| Compound | Space group | System | Functional | Heat of formation [eV/atom] | experiment |
|---|---|---|---|---|---|
| Al2Ni3Sc | P-3m1, trigonal | - | r²SCAN | -0.61 | - |
| Ba4OZn2 | P4/nmm, tetragonal | - | GGA-PBEsol | -0.80 | - |
| As8Mg3Sn3Tl2 | P-42m, tetragonal | - | r2SCAN+rVV10 | -0.25 | - |
| Al3As6RbSn2 | I-4m2, tetragonal | - | r2SCAN+rVV10 | -0.39 | - |
| pyrite-type PtBi2 | Pa-3 | no spin | r2SCAN+rVV10 | -0.27 | - |
| CoCu7Al6 | R-3m | - | r²SCAN | -0.26 | - |
| CuMo2NbSe6 | P63/mcm, hexagonal | - | r2SCAN+rVV10 | -0.72 | - |
| AgCuNb | Cmme, orthorhombic | - | r²SCAN | 0.07 | - |
| NiW4S8 | P21/m | - | r²SCAN | -0.77 | - |
| O5Ti4 | I4/m, tetragonal | - | r2SCAN+U | -2.90 | - |
| MgO2Ti | P63/mmc, hexagonal | - | r²SCAN | -2.84 | - |
| OsP4Si2 | P21, monoclinic | - | r²SCAN | -0.37 | - |
| yttrium monoaluminate (YAlO3) | Pbcm, orthorhombic | - | r2SCANh | -3.65 | YAlO3 (perovskite, Pnma): formation enthalpy -3.7589 eV/atom (298 K) |
| Au2PtRa2 | Cmcm, orthorhombic | - | r²SCAN | -0.72 | - |
| K2LaTh5O11N | P-3m1 | - | HSE | -3.32 | - |
| Ac2Hf2O7 | Fd-3m, cubic | - | HSE | -3.64 | - |